When the isolated neutral Tl–Pb diatomic system (lowest electronic state found, relative to the separate atoms) is calculated with scalar-relativistic MP2 (remark: not checked against measurements), the E_int at R = 0.9 Å is 680.5 eV, the E_int at R = 1 Å is 431.5 eV and the E_int at R = 1.1 Å is 277.0 eV.
We ran scalar-relativistic ωB97M-V on an isolated pair of neutral Co and Os atoms (lowest electronic state found, relative to the separate atoms) (remark: not checked against measurements) and found that its E_int at R = 0.8 Å is 401.8 eV and its E_int at R = 0.9 Å is 231.9 eV.
When an isolated pair of neutral Be and Zn atoms (lowest electronic state found, relative to the separate atoms) is calculated with scalar-relativistic Hartree-Fock (remark: not checked against measurements), the E_int at R = 2.4 Å is 0.317 eV.
We ran scalar-relativistic PBE0 on the isolated neutral Ne–Ga diatomic system (lowest electronic state found, relative to the separate atoms) (remark: not checked against measurements) and found that its E_int at R = 0.15 Å is 10388.7 eV, its E_int at R = 0.2 Å is 5945.3 eV, its E_int at R = 0.25 Å is 3797.3 eV, its E_int at R = 0.3 Å is 2510.1 eV, its E_int at R = 0.35 Å is 1691.8 eV and its E_int at R = 0.4 Å is 1176.0 eV.
We ran scalar-relativistic ωB97M-V on the isolated neutral N–Ir diatomic system (lowest electronic state found, relative to the separate atoms) (remark: not checked against measurements) and found that its E_int at R = 0.2 Å is 8446.4 eV, its E_int at R = 0.25 Å is 5192.0 eV, its E_int at R = 0.3 Å is 3382.2 eV, its E_int at R = 0.35 Å is 2265.6 eV, its E_int at R = 0.4 Å is 1564.6 eV and its E_int at R = 0.45 Å is 1113.8 eV.
We ran scalar-relativistic PBE0 on the isolated neutral Fe–Ir diatomic system (lowest electronic state found, relative to the separate atoms) (remark: not checked against measurements; lacks spin-orbit coupling, which matters here) and found that its E_int at R = 1.6 Å is 4.108 eV, its E_int at R = 1.8 Å is -0.664 eV and its E_int at R = 2 Å is -2.214 eV.
When an isolated pair of neutral N and Ta atoms (lowest electronic state found, relative to the separate atoms) is calculated with scalar-relativistic r²SCAN (remark: not checked against measurements; lacks spin-orbit coupling, which matters here), the E_int at R = 1.4 Å is -3.101 eV and the E_int at R = 1.5 Å is -5.416 eV.
When an isolated pair of neutral Ne and Pb atoms (lowest electronic state found, relative to the separate atoms) is calculated with scalar-relativistic Hartree-Fock (remark: not checked against measurements), the E_int at R = 0.6 Å is 714.9 eV, the E_int at R = 0.7 Å is 423.1 eV and the E_int at R = 0.8 Å is 263.5 eV.
We ran scalar-relativistic MP2 on the isolated neutral He–Cl diatomic system (lowest electronic state found, relative to the separate atoms) (remark: not checked against measurements) and found that its E_int at R = 1.2 Å is 6.185 eV, its E_int at R = 1.3 Å is 4.432 eV, its E_int at R = 1.4 Å is 3.169 eV, its E_int at R = 1.5 Å is 2.257 eV, its E_int at R = 1.6 Å is 1.598 eV and its E_int at R = 1.8 Å is 0.782 eV.
We ran scalar-relativistic r²SCAN on the isolated neutral Se–La diatomic system (lowest electronic state found, relative to the separate atoms) (remark: not checked against measurements) and found that its E_int at R = 0.7 Å is 913.5 eV, its E_int at R = 0.8 Å is 549.1 eV, its E_int at R = 0.9 Å is 344.1 eV and its E_int at R = 1 Å is 225.6 eV.
When the isolated neutral Al–S diatomic system (lowest electronic state found, relative to the separate atoms) is calculated with scalar-relativistic LDA (remark: not checked against measurements), the E_int at R = 1.5 Å is 1.775 eV, the E_int at R = 1.6 Å is -1.304 eV and the E_int at R = 1.8 Å is -4.335 eV.
We ran scalar-relativistic CCSD(T) on the isolated neutral C–Si diatomic system (lowest electronic state found, relative to the separate atoms) (remark: not checked against measurements) and found that its E_int at R = 0.07 Å is 10891.4 eV, its E_int at R = 0.1 Å is 6466.7 eV, its E_int at R = 0.125 Å is 4544.0 eV, its E_int at R = 0.15 Å is 3359.4 eV, its E_int at R = 0.2 Å is 2040.9 eV and its E_int at R = 0.25 Å is 1346.3 eV.
When the isolated neutral Ni–Br diatomic system (lowest electronic state found, relative to the separate atoms) is calculated with scalar-relativistic LDA (remark: not checked against measurements), the E_int at R = 1.2 Å is 34.10 eV, the E_int at R = 1.3 Å is 19.41 eV, the E_int at R = 1.4 Å is 10.10 eV, the E_int at R = 1.5 Å is 4.179 eV, the E_int at R = 1.6 Å is 0.454 eV and the E_int at R = 1.8 Å is -3.183 eV.
When a neutral Hg atom interacting with a second neutral Hg atom in vacuum (lowest electronic state found, relative to the separate atoms) is calculated with scalar-relativistic ωB97M-V (remark: not checked against measurements), the E_int at R = 1 Å is 397.0 eV, the E_int at R = 1.1 Å is 258.0 eV, the E_int at R = 1.2 Å is 169.2 eV, the E_int at R = 1.3 Å is 112.7 eV, the E_int at R = 1.4 Å is 75.93 eV and the E_int at R = 1.5 Å is 50.77 eV.
We ran scalar-relativistic ωB97M-V on a neutral K atom interacting with a second neutral K atom in vacuum (lowest electronic state found, relative to the separate atoms) (remark: not checked against measurements) and found that its E_int at R = 1.1 Å is 70.23 eV, its E_int at R = 1.2 Å is 51.01 eV, its E_int at R = 1.3 Å is 37.09 eV, its E_int at R = 1.4 Å is 27.09 eV, its E_int at R = 1.5 Å is 19.73 eV and its E_int at R = 1.6 Å is 14.28 eV.
When an isolated pair of neutral Cs and W atoms (lowest electronic state found, relative to the separate atoms) is calculated with scalar-relativistic PBE0 (remark: not checked against measurements), the E_int at R = 0.4 Å is 8608.1 eV, the E_int at R = 0.45 Å is 5957.4 eV, the E_int at R = 0.5 Å is 4269.2 eV, the E_int at R = 0.6 Å is 2353.1 eV, the E_int at R = 0.7 Å is 1354.8 eV and the E_int at R = 0.8 Å is 807.0 eV.